First-principles data

crystal & symmetry & case & theory & result \\
\hline
trigonal ordered Sn₀.₅Ge₁.₅C & P3m1 & neutral C vacancy defect (next to 1 Ge and 3 Sn), 24-atom supercell & r²SCAN & density of states within about 0.4 eV of the Fermi level 0.217 states/eV per atom \\
cubic NiSi₂ & Fm3̄m & vanadium substituting for Si, with 2.5% vanadium & r²SCAN & density of states within about 0.4 eV of the Fermi level 0.277 states/eV per atom; spin polarisation near the Fermi level 12.56 %; net spin moment of the cell 2.807 μB; largest spin moment on one atom 1.946 μB \\
orthorhombic BaTeSe & Imm2 & neutral Ba vacancy defect (next to 3 Se and 4 Te), 36-atom supercell & r2SCAN+D4 & density of states within about 0.4 eV of the Fermi level 0.232 states/eV per atom \\
tetragonal FePtPdCu & I4̄m2 & Pb substituting for Pd, 1-in-8 replacement & MS-PBEl & density of states within about 0.4 eV of the Fermi level 0.472 states/eV per atom; spin polarisation near the Fermi level -41.44 %; largest spin moment on one atom 3.332 μB \\